First-principles data

Formula  Symmetry  Case  Theory  Remark  Result
WSi2  I4/mmm  W lattice sites left vacant at random, 3.2 defects per 100 lattice sites, i.e. 10% of the W sublattice, static lattice, directionally averaged  r2SCAN + Kubo-Greenwood on PBEsol geometries  not checked against measurements; over 15% unsure, as the sampled cells differ; the extrapolation to zero broadening is over 20% unsure; the cells have too few levels near the Fermi level for a sure extrapolation; the true value may be far higher, owing to localization; the host has few or slow carriers, so it may be off severalfold  residual electrical resistivity 340 micro-ohm cm; ratio of residual resistivity ρ_0 to defect content 110 μΩ cm per % of sites
gaseous Rh(CO)(PH3)⁺  -  singlet, cation of: carbonyl(phosphine)rhodium  ωB97M-V//ωB97X-D3(BJ)  a ground state's spin is unsure  E(triplet) − E(singlet) 0.09 eV